{"formula": "CuBeAlSi2S7", "sg": "P31, #144", "xc": "r2SCAN", "bulk modulus [GPa]": 49}
{"formula": "Cd2SeTe (001) covered by Ti", "xc": "r2SCAN with HSE06 band edges", "remark": "this method failed a lab check: a barrier's change between two contacts on one III–V crystal; this method failed a lab check: a barrier's change between two nitrides or other such compounds on Si or Ge", "electron barrier [eV]": -0.0854, "hole barrier [eV]": 1.18}
{"formula": "Ho2Pt3Al9", "sg": "Cmcm, #63", "xc": "r2SCAN", "shear modulus [GPa]": 82, "Young's modulus [GPa]": 204}
{"formula": "YNi2Si2", "sg": "Pbcm", "xc": "r2SCAN", "density [g/cm³]": 6.09, "energy above competing phases [meV/atom]": 215, "cohesive energy [eV/atom]": 5.21, "states at Fermi level [per eV per atom]": 0.52}
{"formula": "cubic ZnSe (110) on a rhombohedral SrCN2 (01-12) substrate", "xc": "r2SCAN+rVV10", "work of separation [J/m²]": 0.911, "shortest distance across [Å]": 2.14, "interface dipole [eV]": 2.61}
{"formula": "cubic NaCl (100) on a tetragonal ScPO4 (110) substrate", "xc": "r2SCAN+rVV10", "work of separation [J/m²]": 0.293, "shortest distance across [Å]": 2.25, "interface dipole [eV]": -0.535}
{"formula": "α-CaF2 (111) deposited on rhombohedral Ba3Nb2O8 (0001)", "xc": "r2SCAN+rVV10 with HSE06 band edges", "valence offset (film less substrate) [eV]": -2.85, "conduction offset (film less substrate) [eV]": 0.448}
{"formula": "Nb3SiTe6", "sg": "Pnma, #62", "xc": "r2SCAN+rVV10", "formation energy [eV per atom]": -0.6}
{"formula": "face-centered cubic Pt (111) on a hexagonal ZnS (0001)A [4H polytype] substrate", "xc": "r2SCAN+rVV10", "remark": "this method failed a lab check: work of separation", "work of separation [J/m²]": 2.24}
{"formula": "Imm2 SrSi6N8(100) on P42/mnm MgSb2O6(100)", "xc": "r2SCAN+rVV10", "work of separation [J/m²]": 3.65, "shortest distance across [Å]": 1.65, "interface dipole [eV]": -0.486}
{"formula": "hexagonal TaB2 (0001) on a tetragonal ZnSiAs2 (101) substrate", "xc": "r2SCAN+rVV10", "remark": "this method failed a lab check: work of separation", "work of separation [J/m²]": 2.38}
{"formula": "CaCo2O4", "sg": "Pnma", "xc": "r2SCAN", "net magnetic moment [μB per atom]": 0.0}
{"formula": "TaYO4/4H-SiC gate stack", "xc": "r2SCAN", "remark": "a learned potential made the glass", "insulator density [g/cm³]": 6.55, "insulator's optical permittivity": 3.91}
{"formula": "hexagonal Mg (0001) on a bct In (101) substrate", "xc": "r2SCAN+rVV10", "work of separation [J/m²]": 1.15, "shortest distance across [Å]": 2.92, "contact potential [eV]": -0.0742}
{"formula": "Co2BeSi", "sg": "Fm-3m, #225", "xc": "r2SCAN", "formation energy [eV per atom]": -0.5}
{"formula": "trigonal MgI2 (0001) deposited on trigonal Ge2Sb2Te5 (0001), fit 2", "xc": "r2SCAN+rVV10 with HSE06 band edges", "valence offset (film less substrate) [eV]": -2.16, "conduction offset (film less substrate) [eV]": 1.64}
{"formula": "rhombohedral RhF3 (01-12) deposited on rhombohedral Al2O3 (01-12)", "xc": "r2SCAN+rVV10 with HSE06 band edges", "valence offset (film less substrate) [eV]": 0.817, "conduction offset (film less substrate) [eV]": -4.18}
{"formula": "face-centered cubic Rh (110) on a tetragonal Zr3Ge (100) substrate", "xc": "r2SCAN+rVV10", "work of separation [J/m²]": 5.46, "shortest distance across [Å]": 2.45, "contact potential [eV]": 0.685}
{"formula": "cubic CaS (100) on a cubic MgSe (100) substrate", "xc": "r2SCAN+rVV10", "work of separation [J/m²]": 1.08, "shortest distance across [Å]": 2.71, "interface dipole [eV]": -1.12}
{"formula": "orthorhombic SrZrO3 (010) on a cubic BaSnO3 (100) substrate", "xc": "r2SCAN+rVV10", "work of separation [J/m²]": 3.10, "shortest distance across [Å]": 2.02, "interface dipole [eV]": -1.51}
{"formula": "1T-TaSe2 contact to 1L InSe", "xc": "r2SCAN+rVV10", "unrelaxed work of separation [J/m²]": 0.247, "spacing [Å]": 3.39, "work function of the contact [eV]": 4.84, "change of vacuum level on adding the sheet [eV]": -0.00484}
{"formula": "Ge0.875Sn0.125/Si0.96875Sn0.03125, coherently strained to (110)-oriented Si0.25Ge0.75", "xc": "HSE06+SOC", "electron barrier from the first layer into the second [eV]": -0.153, "hole barrier from the first layer into the second [eV]": 0.898, "theoretical first layer's gap [eV]": 0.142, "theoretical second layer's gap [eV]": 0.888}
{"formula": "Fm-3m CaS(100) on I4/mmm Ca4P2O(001)", "xc": "r2SCAN+rVV10 with HSE06 band edges", "valence offset (film less substrate) [eV]": -1.50, "conduction offset (film less substrate) [eV]": -0.136}
{"formula": "cubic NaCl (100) contacted by orthorhombic YSi (001), fit 2", "xc": "r2SCAN+rVV10 with HSE06 band edges", "remark": "this method failed a lab check: a barrier's change between two metals on one substrate", "electron barrier [eV]": 1.21, "hole barrier [eV]": 5.47}